Relaxed structures from a DFT study of Al on Zr's site next to Cl on O's site in ZrO2 (P21/c); on the O site with 3 Zr at 2.05 to 2.16 Å

They can include metastable forms, forms that only their symmetry keeps from distorting, and reference structures, such as a clean host or a free molecule. Many lattices were held, and may come from another functional. Learned potentials proposed many of the starting structures, and made any amorphous part.

A supercell with the defect (1 Al, 1 Cl, 95 O and 47 Zr atoms), relaxed in r2SCAN:
144
Lattice="-4.2917 -10.4497 -5.2508 4.2917 -10.4497 5.2508 -11.1685 5.2249 5.2802" pbc="T T T"
Zr -3.397 -10.278 -3.781
O -4.955 -9.14 -2.799
O -4.493 -6.587 -2.513
O -4.51 -11.807 -2.391
O -2.592 -14.763 -1.831
O -2.625 -9.563 -1.842
O -7.763 -9.537 -1.846
O -2.677 -4.329 -1.821
Zr -6.064 -10.67 -1.485
Zr -6.093 -5.511 -1.519
Zr -8.98 -8.067 -1.088
Zr -3.806 -8.074 -1.119
Zr -3.8 -13.302 -1.048
O -2.111 -17.358 -0.774
O -2.098 -12.162 -0.77
O -7.267 -12.14 -0.751
O -7.269 -6.966 -0.765
O -12.436 -6.902 -0.757
O -2.109 -6.932 -0.795
O -5.386 -14.419 -0.087
O -0.222 -14.414 -0.108
O -10.54 -9.164 -0.105
O -5.382 -9.174 -0.117
O -0.243 -9.163 -0.135
O -10.555 -3.953 -0.096
O -5.464 -3.997 -0.103
O -0.269 -3.978 -0.081
O -10.07 -6.5 0.137
O -4.916 -6.505 0.13
O -4.925 -11.727 0.18
O -3.061 -3.502 0.738
O -3.033 -13.983 0.826
O -8.191 -8.749 0.815
O -3.041 -8.742 0.796
O -13.384 -3.51 0.812
O -8.225 -3.493 0.825
Zr -1.337 -18.1 1.078
Zr -6.495 -12.84 1.141
Zr -1.327 -12.831 1.103
Zr -11.65 -7.623 1.124
Zr -6.485 -7.616 1.131
Zr -1.333 -7.618 1.106
Zr -11.66 -2.382 1.124
Zr -6.526 -2.375 1.142
Zr -1.276 -2.453 1.268
Zr -4.257 -15.474 1.541
Zr 0.902 -15.46 1.518
Zr -4.248 -10.227 1.541
Zr 0.924 -10.18 1.472
Zr -9.413 -5.008 1.54
Zr -4.235 -5.001 1.533
Zr 0.932 -5.016 1.515
Zr -4.233 0.193 1.529
Zr -9.398 -10.228 1.555
O -2.539 -11.35 1.839
O -7.683 -6.111 1.835
O -2.53 -6.125 1.843
O -7.711 -0.865 1.83
O -2.562 -16.649 1.851
O -7.695 -11.353 1.876
O -12.816 -6.118 1.872
O -2.548 -0.961 1.878
O -0.73 -14.372 2.51
O -5.816 -14.336 2.526
O -10.965 -9.096 2.536
O -5.821 -9.106 2.531
O -0.647 -9.129 2.506
O -10.979 -3.864 2.525
O -5.806 -3.874 2.509
O -5.81 1.338 2.505
O -0.639 -3.922 2.566
O -0.201 -11.825 2.738
O -0.193 -6.581 2.75
O -5.354 -17.024 2.762
O -10.492 -11.767 2.765
O -5.351 -11.788 2.786
O -10.486 -6.555 2.775
O -5.346 -6.556 2.771
O -10.531 -1.293 2.771
O -5.37 -1.328 2.754
O 1.809 -9.398 3.28
O -3.497 -14.81 3.445
O -8.596 -14.735 3.4
O -3.476 -9.548 3.436
O -8.633 -4.316 3.429
O -3.444 -4.294 3.405
O -8.653 0.959 3.43
O -8.635 -9.551 3.47
Zr -1.772 -10.671 3.733
Zr -12.077 -5.438 3.75
Zr -6.926 -5.431 3.745
Zr -6.948 -0.166 3.727
Zr -6.922 -15.895 3.75
Zr -12.056 -10.669 3.76
Zr -6.919 -10.666 3.775
Zr -1.758 -5.469 3.755
Zr -12.094 -0.195 3.778
Zr 0.277 -13.388 4.133
Zr 0.514 -8.086 4.125
Zr -9.842 -2.806 4.141
Zr -4.676 -2.821 4.148
Zr -9.828 -13.3 4.155
Zr -4.686 -13.285 4.168
Zr -4.695 -8.058 4.176
Zr -9.821 -8.04 4.178
Zr -9.904 2.491 4.204
Cl 2.319 -11.952 4.28
O -8.129 -1.672 4.435
O -8.123 -12.156 4.495
O -2.958 -12.183 4.459
O -8.098 -6.95 4.462
O -2.978 -6.935 4.471
O -11.365 -14.584 4.962
O -1.079 -9.2 5.13
O -6.237 -3.943 5.115
O -6.267 -9.165 5.179
O -10.931 -11.757 5.399
O -0.632 -11.758 5.375
O -5.784 -11.714 5.406
O -10.922 -6.482 5.395
O -5.77 -6.5 5.417
O -0.623 -6.513 5.383
O -10.937 -1.272 5.395
O -5.779 -1.245 5.373
O -10.805 3.726 5.68
O 1.28 -8.806 5.995
O -3.904 -8.737 6.049
O -3.901 -3.515 6.037
O -9.075 -3.446 5.998
O -9.02 1.658 6.047
O -9.094 -8.659 6.13
Zr -7.349 -2.342 6.319
Zr -2.19 -7.63 6.361
Zr -7.377 -7.536 6.423
Zr -5.141 -10.184 6.815
Zr -5.087 -5.008 6.779
O -8.432 -5.887 6.984
O -8.558 -11.317 7.102
O -3.397 -6.141 7.101
O -8.546 -0.904 7.116
O -6.659 -3.8 7.693
O -6.709 -9.014 7.815
O -6.283 -6.375 8.127
Al -7.702 -4.998 8.564
